compound, space group, case, theory, remark, density of states within about 0.2 eV of the Fermi level [states/eV per atom], spin polarisation near the Fermi level [%], largest spin moment on one atom [μB]
Mo4CoNb, Cmm2, on the lattice of NbWMo4, vdW-DF-cx, -, 1.045, -27.31, 1.171
AuNi4, R-3m, -, DFT-HSE06, doubtful: the cell isn't fully relaxed, 0.466, -51.26, 1.059